DFT results

We ran HISS on an O vacancy with Mg in place of Hf beside it near the interface of monoclinic HfO2(001) on amorphous SiO2 (0.2 Å from interface 1 in m-HfO2) (remark: one site in one model; a metastable level in HSE06; the same calculation in HSE06 missed its lab check) and found that its Et − EV (-1/-2, m-HfO2) is 4.57 eV.

We ran ωB97X-D3(BJ) on the transition state for the gas-phase protolysis reaction WOF3I + HI → WOF2I2 + HF (singlet PES) and found that its length of the breaking W–F bond is 2.09 Å, its MBO of the breaking W–F bond is 0.51, its length of the breaking H–I bond is 1.86 Å, its MBO of the breaking H–I bond is 0.55, its length of the developing tungsten–iodine bond is 2.99 Å and its BO_Mayer(W–I) of the forming bond is 0.48.

We ran HSE06-D3(BJ)//r²SCAN+rVV10 on the reaction O-H* + Ti(NMe2)4 → O-Ti(NMe2)3* + HNMe2 (first ligand exchange) on hydroxylated MgO(111), with 13.1 bridging OH per nm² (lateral cell size 0.91 nm²) (remark: not checked against measurements) and found that its adsorption energy E_ads of the reactant (negative = exothermic) is -1.10 eV, its final-state energy with the by-product desorbed, referenced to the isolated reactants is -1.46 eV, its net energy change from isolated reactants to isolated products at the most favorable site examined is -1.49 eV, its energy change on going from infinitely separated reactants to surface-bound products, before any desorb is -1.42 eV and its energy required to desorb the gaseous product is -0.04 eV.

We ran r2SCAN meta-GGA on an O atom (bonded to 1 In and 3 Zn; 3.98 Å from the defect) at interstitial H (charge +1; as a hydroxyl; nearest metals Zn at 2.4 Å, Zn at 2.4 Å, Zn at 2.5 Å, Zn at 2.6 Å and Zn at 2.7 Å) in non-crystalline In-Zn oxide of metal composition In:Zn = 1:5 (remark: such values missed their lab check; a learned potential made the glass; includes a lasting rearrangement of the glass) and found that its oxygen-17 quadrupolar coupling C_Q is -2.97 MHz and its EFG asymmetry parameter η is 0.34.

When the polar Pca2₁ phase of Hf0.5Zr0.5O2 with 12.5 cat.% Ti (film orientation (111), biaxial strain +2%, one Hf14Zr14Ti4O64 SQS, switching path: uniform, polar ↔ spacer layer swap) is calculated with r2SCAN meta-GGA (remark: not checked against measurements), the switching barrier Eb is 12.8 meV per formula unit, the relative energy of the reversed state (initial state = 0, dopants not redistributed) is -2.8 meV per formula unit and the half the switched polarization along c is 31.7 μC/cm2.

When the gas-phase formation of HfH2I2 and AlH2I from HfHI3 and AlH3 via ligand exchange is calculated with collision-limit rate theory on PBE0-D3(BJ)//ωB97X-D3(BJ) (remark: not checked against measurements; no saddle was found, and the real rate may be far lower; the pair may be trapped as a complex), the decadic logarithm of an upper limit on the reaction rate constant in cm³ per molecule per second at 100 °C in the high-pressure limit is -14.8, the decadic logarithm of an upper limit on the reaction rate constant in cm³ per molecule per second at 200 °C in the high-pressure limit is -13.3, the decadic logarithm of an upper limit on the reaction rate constant in cm³ per molecule per second at 300 °C in the high-pressure limit is -12.3 and the decadic logarithm of an upper limit on the reaction rate constant in cm³ per molecule per second at 400 °C in the high-pressure limit is -11.5.

When the O–H complex (O_i–H_i) in monoclinic HfO2 (μ_tot(q = +2) = 1 μB, μ_tot(q = +1) = 0 μB, q = +2 in a metastable atomic configuration) is calculated with HISS (remark: the pair isn't bound at some charges; one charge is only metastable; such values missed their lab check), the Franck–Condon shift dFC in charge state +2, from the geometry of charge state +1 is 1.00 eV, the mean number of phonons emitted (Huang–Rhys factor) on relaxing in charge state +2 from the charge +1 geometry is 31, the effective phonon energy at charge +2, +2/+1 configuration coordinate is 27 meV and the effective phonon energy at charge +1, +2/+1 configuration coordinate is 29 meV.

We ran DD-PBE0 on HSE06 geometries on the Zr–Cl complex (Zr_Al–Cl_O) in sapphire (Al2O3) (charge +1, spin 1/2, about C1 symmetry, nucleus: Cl with 3 Al at 2.13 to 2.27 Å and 1 Zr at 2.39 Å, part of the defect, 2.39 Å from the atom with the most spin) and found that its ³⁵Cl NQCC is 14.6 MHz and its ∫(ρ↑ − ρ↓) dV over the atom's Voronoi cell is 0.044 electrons.

When W on Zn's site in MgZn7Se8 in F-43m (an ordered alloy, on the 4b site with 4 Se neighbours at a mean 2.47 Å) is calculated with r2SCAN meta-GGA, the closest tungsten–selenium distance, charge state +2 is 2.45 Å, the displacement of W from the lattice site in charge state +2 is 0.02 Å, the closest tungsten–selenium distance, charge state 0 is 2.46 Å and the displacement of W from the lattice site in charge state 0 is 0.00 Å.

We ran HSE06 hybrid DFT on interstitial F paired with vanadium on the Si site in 4H-SiC in P6_3mc (4H polytype, charge +1, spin 1/2, on the quasi-cubic site of Si, about C1 symmetry, nucleus: C with 3 Si at 1.87 to 1.88 Å and 1 V at 1.91 Å, 1.91 Å from the atom with the most spin) and found that its A_iso(¹³C) is -17.2 MHz, its dipolar ¹³C hyperfine coupling constant T (A∥ = a_iso + 2T) is -2.18 MHz, its ∫(ρ↑ − ρ↓) dV over the atom's Voronoi cell is -0.044 electrons, its site-projected net spin of s character (PAW sphere) is -0.003 electrons and its p-orbital spin population in the atom's PAW sphere is -0.031 electrons.

We ran PBEsol + non-self-consistent spin-orbit coupling on rescaled r²SCAN geometries on a free-standing 1.61 nm thick (10-10) film of TaSi2 in P6222 (23 atomic layers, both faces Si-terminated and cut 0.66 Å above the next Si layer, 300 K, current along [1-210]) (remark: not checked against measurements) and found that its G_ball/W is 4.55 G₀/nm, its G_ballistic/A is 0.220 ×10¹⁵ S/m², its specific ballistic conductance (G/A) divided by its bulk value is 0.590 and its fraction of bulk conductivity at the same constant scattering time is 0.327.

We ran LAK on r²SCAN geometries on an O atom (neighbours Ga at 1.84 Å (which has 4 O), Ga at 1.84 Å (4 O), Ga at 1.87 Å (4 O); 3.92 Å from the defect) at an O vacancy holding one H (charge +1; as H on metal; the missing O was bonded to 2 Ga and 1 Zn; nearest metals Ga at 1.8 Å, Zn at 2.1 Å, Ga at 2.7 Å, Ga at 3.6 Å and Ga at 3.6 Å) in non-crystalline Ga-Zn oxide of metal composition Ga:Zn = 2:1 (remark: such values missed their lab check; a learned potential made the glass) and found that its oxygen-17 quadrupolar coupling C_Q is 5.29 MHz and its EFG asymmetry parameter η is 0.25.

We ran PBEsol ΔSCF on r²SCAN+rVV10 geometries on a C atom (in CH4InO; bonded to 3 H and In) of the adsorbed product of the step O-InMe2* + H2O → O-InMe(OH)* + CH4 (earlier: InMe3 binds at O-H and loses Me as CH4) on bixbyite-phase In2O3(111) after hydroxylation, with 3.4 OH/nm² in bridging positions (at a coverage of 0.56/nm²) (remark: its lab check passed, but had no case like this; the product may have lower forms) and found that its BE(C 1s) relative to E_vac of the surface prior to adsorption (single-line experimental calibration) is 288.81 eV.

We ran harmonic transition-state theory on RPBE//rev-vdW-DF2 on elimination of one N(CH3)2 ligand from surface-bound Mo((CH3)3CN)2(N(CH3)2)2, leaving Mo((CH3)3CN)2(N(CH3)2)* and N(CH3)2* on Mo(321) with a 16.2 B/nm² precoverage (lateral cell area: 1.67 nm²) (remark: may be too fast, as any rise to the separated fragments isn't counted) and found that its log10 of the reaction probability per incident gas molecule at 300 °C is -8.7.

When Ta/Al(111) (single adatom, 3% biaxial compression) is calculated with r²SCAN+rVV10 (remark: this method missed its lab check on metal adatoms; the adatom is metastable, as it's lower once it enters or rearranges the surface), the adsorption energy relative to the free atom (negative = bound) is -4.755 eV.

When the etch step (*N)2(*NH)SiF + HF(g) → (*N)(*NH)SiF2 + *NH (HF breaking the Si-N back bond (to *N)) on β-Si3N4(0001) with 6.0 F and 6.0 NH per nm² (1.50 nm² cell) is calculated with RPBE//r²SCAN+rVV10 (remark: not checked against measurements), the adsorption energy E_ads before reaction (negative = exothermic) is 0.02 eV.

When cubic RuSi (ruthenium silicide) in Pm-3m ([211] tensile deformation with full transverse and shear relaxation) is calculated with RPBE (remark: the same calculation in r2SCAN missed its lab check; in r2SCAN an instability sets in before the peak), the ideal tensile strength (first maximum of the true stress) is 19.8 GPa.

We ran HSE06 hybrid DFT on the Ge–Be complex (Ge_Al–Be_Al) in AlN (aluminum nitride) (charge +1, spin 1/2, about C1 symmetry, nucleus: Al with 4 N at 1.86 to 1.90 Å, 1.88 Å from the atom with the most spin) (remark: the isotropic part lacks core polarization) and found that its ²⁷Al Fermi contact coupling A_iso is -28.6 MHz and its b(²⁷Al) = (A∥ − A_iso)/2 is 1.17 MHz.

We ran rev-vdW-DF2 on the reaction CH3N(CH3)CH2CHN(CH3)CH3* → CH3N(CH3)CH2CH* + N(CH3)2* on Al-terminated NiAl(100) (remark: this method missed its lab check) and found that its forward barrier Ea,fwd, referenced to the adsorbed reactant is 0.80 eV.

When InGaZnO4:Ti (R3m) at a doping concentration of 4.9×10²⁰ cm⁻³ (4% of In replaced) (crystal with separate Ga and Zn layers, periodically repeated neutral dopants, lattice parameters fixed at the undoped r2SCAN values) is calculated with r2SCAN meta-GGA (remark: not checked against measurements), the average linear lattice strain if the cell were allowed to relax is -0.027 %, the fractional change in the c lattice constant if the supercell were relaxed is 0.072 %, the fractional change in lattice spacing normal to c if the supercell were relaxed is -0.076 %, the ratio of linear lattice strain to dopant concentration, ε/N is -0.55 Å³ and the calculated strain-only band gap change ΔEg on doping is 0.001 eV.

We ran ωB97M-V//r²SCAN+rVV10 on the reaction AsH3(g) + Cl* → AsH2* + HCl(g) (exchange with a surface group; the molecule's H atom bonds to the surface group's Cl atom, and the rest of the molecule stays on the surface) at a surface Ga atom on otherwise unpassivated GaAs(110) surface (with an H-terminated As neighbour, 1.35 nm² supercell) (remark: not checked against measurements) and found that its E_ads before reaction (negative = bound) is -0.90 eV, its energy change on going from the separated reactants to the separated products is 0.91 eV, its reaction energy excluding product desorption (separated reactants to adsorbed products) is 0.59 eV and its ΔE_des of the gaseous product is 0.32 eV.

We ran LAK with a full core hole on r²SCAN geometries on an O atom (neighbours Ga at 1.91 Å (which has 4 O), Ga at 2.12 Å (4 O), In at 2.15 Å (5 O), In at 2.57 Å (6 O); 2.4 Å from the defect) at an O vacancy (charge 0; the missing O was bonded to 2 In and 2 Ga; nearest metals In at 1.9 Å, Ga at 1.9 Å, Ga at 2.4 Å, In at 2.4 Å and In at 3.6 Å) in a-In–Ga–Zn–O with cation ratio In:Ga:Zn = 2:3:1 (1 eV smearing, energy calibration from the experimental ZnO peak position) (remark: such values missed their lab check; a learned potential made the glass) and found that its X-ray absorption onset E_onset at the O K edge (0.25 Mb criterion) is 531.55 eV, its O K-edge XAS intensity-weighted average energy (IWAE, 528–548 eV) is 537.94 eV, its energy of the 1st of 3 peaks in the oxygen K-edge X-ray absorption spectrum is 533.3 eV, its O K-edge NEXAFS peak energy (2nd peak out of 3) is 536.8 eV and its O K-edge XANES peak position (peak 3 of 3) is 538.9 eV.

We ran PBEsol on HSE06 geometries on Cu on La's site in hexagonal La2O3 in P-3m1 (charge +2, spin 1, about C1 symmetry) (remark: a lower, rearranged state exists) and found that its total spin-up minus spin-down population of the Cu atoms is 0.02 electrons, its total spin-up minus spin-down population of the La atoms is -0.01 electrons and its total spin-up minus spin-down population of the O atoms is 1.99 electrons.

When the aqueous cleavage of the Al-N bond of Al(OH)2(H2O)-NH2 (a cluster model of AlN) by OH⁻ (3 further explicit waters, etchant at 1 mol/L, hydrolysis) is calculated with ωB97M-V/SMD//B3LYP-D4 (remark: this method missed its lab check; includes the metal's uptake of water; the metal may hold too few waters), the E_elec(RC) rel. to isolated reactants is -101.3 kJ mol⁻¹, the ΔE_elec(TS, Al–N cleavage) vs. separated reactants is -84.5 kJ mol⁻¹ and the electronic energy ΔE of the product complex referenced to the free reactants is -100.2 kJ mol⁻¹.